At the r2SCAN with spin–orbit coupling level, LaNiPO [#129] (crystal structure from r2SCAN) shows a G/A (ballistic) across (001) of 0.0366 ×10¹⁵ S/m², a G/A (ballistic) across (100) of 0.572 ×10¹⁵ S/m², a G/A (ballistic) across (110) of 0.538 ×10¹⁵ S/m², a G/A (ballistic) across (101) of 0.514 ×10¹⁵ S/m² and a G/A (ballistic) across (111) of 0.509 ×10¹⁵ S/m².
According to r2SCAN with spin–orbit coupling, cubic CaAuBi (crystal structure from r2SCAN) (remark: without dispersion, so weakly bound layers or chains may lie too far apart) has a G/A (ballistic) across (001) of 0.0814 ×10¹⁵ S/m², a G/A (ballistic) across (110) of 0.0845 ×10¹⁵ S/m² and a G/A (ballistic) across (111) of 0.0835 ×10¹⁵ S/m².
At the LAK level, Na2PdH2 [I4/mmm] (r2SCAN structure) shows a G/A (ballistic) across (001) of 0.0177 ×10¹⁵ S/m², a G/A (ballistic) across (100) of 0.0734 ×10¹⁵ S/m², a G/A (ballistic) across (110) of 0.0766 ×10¹⁵ S/m², a G/A (ballistic) across (101) of 0.0703 ×10¹⁵ S/m² and a G/A (ballistic) across (111) of 0.0749 ×10¹⁵ S/m².
At the PBEsol level, AuCu3-type LuPd3 (crystal structure from r2SCAN) shows a G/A (ballistic) across (001) of 0.556 ×10¹⁵ S/m², a G/A (ballistic) across (110) of 0.609 ×10¹⁵ S/m² and a G/A (ballistic) across (111) of 0.643 ×10¹⁵ S/m².